DFT results

compound & functional & result \\
\hline
Si diffusion step along Si(0)-Si(II)-O at the Si(001)-SiO2 boundary (structure A, entry 47, 2.36 Å Si-Si bond, 147° Si-O-Si angle) & r²SCAN (VASP, on a learned potential's structure) & site energy difference (final site minus initial site) -1.58 eV; migration barrier height ΔE_m 0.615 eV \\
(21-30) ruthenium grain boundary with the atom at its small-volume site removed & PET-MAD (a learned potential) & grain boundary segregation energy per defect -1.92 eV; GB energy 1.68 J/m2; grain boundary excess volume 0.289 Å \\
Σ5(310) GB in cobalt (second configuration) containing boron and sulfur interstitials at sites 1 and 2 respectively & PET-OMATPES (a learned potential) & grain boundary segregation energy per defect -1.53 eV; GB energy -0.732 J/m2; grain boundary excess volume 0.962 Å \\
In-on-Si substitution with 1 Ti, 3 Ge and 1 Si neighbours at the a-Ti0.33(Si,Ge)0.67-on-Si0.5Ge0.5 contact (layer 1, site 2, sample 3) & r²SCAN & dopant-induced volume change 10.2 Å^3; residual energy (dopant removed) 0.00071 eV; magnitude of the residual volume change after removing the dopant 0.17 Å^3 \\